First-principles data

When perovskite ScGdO₃ is calculated with HISS, the net moment is 1.40 μB per atom.
We ran DFT (r2SCAN) on Sr2K2AsPO8 (Amm2) (remark: doubtful) and found that its hole mass (harmonic mean over directions) is 6.614 m_e.
We ran revTPSS on PbCd₂SSeTe (I4mm, no. 107) and found that its energy of formation is -0.42 eV per atom.
When ordered Sr₀.₂Ca₀.₈O (C2/m, no. 12) (-0.8% biaxial strain in the (001) plane) is calculated with DFT (r2SCAN), the lowest optical phonon at the zone centre (negative if imaginary) is 133.9 cm⁻¹, the mean electronic relative permittivity is 3.534 and the long-wavelength refractive index (mean over directions) is 1.880.